{"formula": "Ca₄IrO₆", "sg": "R3̄c, No. 167", "case": "F at the O position (F_O), on 1 of 24 sublattice sites", "xc": "PBE0", "theoretical widest gap near the Fermi level [eV]": 2.606, "theoretical gap between filled and empty levels [eV]": 1.306, "net spin moment of the cell [μB]": 3, "largest spin moment on one atom [μB]": 0.577}
{"formula": "TiMnTe₄", "sg": "P3̄m1, No. 164", "case": "neutral vacant Mn site (Va_Mn), periodic cell with 24 atoms", "xc": "PBEsol+DMFT", "largest lasting moment of a d shell in the paramagnet [μB]": 2.850, "largest instantaneous moment of a d shell [μB]": 3.134}
{"formula": "K₂HgTe₂ (110)", "sg": "C2/m, No. 12", "case": "14.6 Å thick film", "xc": "MS-PBEl", "remark": "doubtful: it includes the strain energy of another functional's geometry", "surface energy [J/m2]": 0.16}
{"formula": "Sc2CoIn", "sg": "P4/mmm", "case": "(110) surface, 8.9 Å film", "xc": "DFT (LDA)", "net magnetic moment [μB/atom]": 0.00}
{"formula": "CaCu₃S₃", "sg": "R3̄, No. 148", "case": "Sr at the Ca position (Sr_Ca), on 1 of 8 sublattice sites", "xc": "hybrid DFT (HSE06)", "substitution energy [eV]": 0.08}
{"formula": "Ca2CuO2Cl2", "sg": "I4/mmm", "xc": "DFT-PBEsol", "density of states within about 0.2 eV of the Fermi level [states/eV per atom]": 0.123}
{"formula": "YZr3Al8", "sg": "R3m", "xc": "DFT (LDA)", "density of states within about 0.4 eV of the Fermi level [states/eV per atom]": 0.402}
{"formula": "Co₂Ni₃Cu₂", "sg": "I4mm, No. 107", "xc": "PET-OMat-S (machine-learned potential)", "volume [Å³/atom]": 11.1}
{"formula": "Zn4Hg4SeSTe6", "sg": "Cm", "xc": "Stillinger-Weber (force field)", "transverse speed of sound in a polycrystal [km/s]": 1.608, "elastic Debye temperature [K]": 174.7}
{"formula": "Cu₂CoGeO₅", "sg": "C2/m, No. 12", "xc": "MS-PBEl", "remark": "doubtful: it includes the strain energy of another functional's geometry", "formation energy [eV/atom]": -0.93}
{"formula": "Ge₄Si (100)", "sg": "C2/m, No. 12", "case": "11.5 Å slab, dangling bonds saturated with H", "xc": "HSE06@PBE", "ionization energy [eV]": 4.88}
{"formula": "YScAgCu", "sg": "P4mm, No. 99", "case": "neutral antisite Y on the Sc sublattice (Y_Sc), 32-atom supercell, referenced to the pure elements", "xc": "DFT (LDA)", "remark": "doubtful: it includes the strain energy of another functional's geometry", "formation energy [eV]": -0.24}